PET-OMAD-S (machine-learned potential) predicts that ordered Mg0.25Zn0.75Pt (I4/mmm) ((100) biaxial strain, ε = +1.2%) has a volume of 14.4 Å³/atom. HSEsol gives Mg4AuCu2Ga (R-3m) a theoretical band gap of 0.00 eV. hybrid DFT (HSE06) gives Ba2MgF6 (I4/mmm) (+0.75% shear strain between [001] and [100]) a theoretical smallest direct gap of 9.115 eV, an energy relative to the unstrained cell of 0.100 meV/atom and a shear stress of 0.253 GPa. DFT (LDA) gives ordered YGa0.5Al0.5 (P4/mmm) a volume of 21.5 Å³/atom. PET-OMat-S (machine-learned potential) predicts that ScTi4In5 (P4/mmm) has a volume of 19.8 Å³/atom. MACE-MPA-0+D3(BJ) (machine-learned potential) predicts that Ba2Pd2SeS3 (P-1) has a transverse speed of sound in a polycrystal of 1.784 km/s and an elastic Debye temperature of 202.8 K. r2SCAN+D3(BJ) gives zincblende ZnSe ([110]–[001] shear strain: +3.6%) a theoretical band gap of 1.68 eV. In the lab, unstrained ZnSe (F-43m) shows a band gap of 2.7 eV (bulk). BEEF-vdW predicts that VPd3 (Pm-3m) (+1.5% [001] uniaxial strain) has a magnetic moment of 0.34 μB/atom.